{"compound": "TiHfCo₂Si₂", "space_group": "P2₁/m", "method": "DFT-PBE", "mean density of states in a window of roughly ±0.4 eV centred on E_F [states/eV per atom]": 0.763}
{"compound": "InGa5NAs5", "space_group": "P3m1", "method": "DFT-PBEsol", "mean density of states in a window of roughly ±0.4 eV centred on E_F [states/eV per atom]": 0.084}
{"compound": "TaSi₇C₈", "space_group": "P3m1", "method": "DFT-PBE", "mean density of states in a window of roughly ±0.4 eV centred on E_F [states/eV per atom]": 0.140}
{"compound": "TiMn₂ Laves phase", "method": "DFT (LDA)", "mean density of states in a window of roughly ±0.4 eV centred on E_F [states/eV per atom]": 1.318}
{"compound": "Sr₅Al₉", "space_group": "R3̄m", "system": "(0001)-plane biaxial strain: -1%", "method": "DFT-PBE", "mean density of states in a window of roughly ±0.4 eV centred on E_F [states/eV per atom]": 0.461, "strain energy [meV/atom]": 1.816, "average in-plane stress (tensile positive) [GPa]": -1.058}
{"compound": "Ni3GeSi2", "space_group": "Pm", "system": "-2% uniaxial strain along [001]", "method": "DFT-r2SCAN", "mean density of states in a window of roughly ±0.4 eV centred on E_F [states/eV per atom]": 0.292}
{"compound": "WSe₃", "space_group": "P6/mmm", "system": "8 GPa", "method": "DFT-PBEsol", "mean density of states in a window of roughly ±0.4 eV centred on E_F [states/eV per atom]": 0.736}
{"compound": "Ta₂W₂S₅Se₃", "space_group": "Cm", "system": "(100)-plane biaxial strain: +4.5%", "method": "optB88-vdW", "mean density of states in a window of roughly ±0.4 eV centred on E_F [states/eV per atom]": 0.396, "strain energy [meV/atom]": 57.73, "average in-plane stress (tensile positive) [GPa]": 9.437}
{"compound": "Ti₆CN₅", "space_group": "C2/m", "system": "(001)-plane biaxial strain: -3%", "method": "DFT-PBEsol", "mean density of states in a window of roughly ±0.4 eV centred on E_F [states/eV per atom]": 0.356}
{"compound": "La₂Mg₁₇", "space_group": "R3̄m", "method": "DFT-r2SCAN", "mean density of states in a window of roughly ±0.4 eV centred on E_F [states/eV per atom]": 0.435}
{"compound": "MnFe₂PdB₂", "space_group": "Cmm2", "system": "+3% biaxial strain in (100), no Poisson relaxation", "method": "DFT-PBEsol", "mean density of states in a window of roughly ±0.4 eV centred on E_F [states/eV per atom]": 0.783, "degree of spin polarisation around E_F [%]": -6.60, "largest atomic spin magnetic moment [Bohr magnetons]": 2.261, "average in-plane stress (tensile positive) [GPa]": 15.49}
{"compound": "NbW₃Se₈", "space_group": "Imm2", "system": "+4.5% [001]/[010] shear strain", "method": "TPSS", "remark": "doubtful", "mean density of states in a window of roughly ±0.4 eV centred on E_F [states/eV per atom]": 0.262}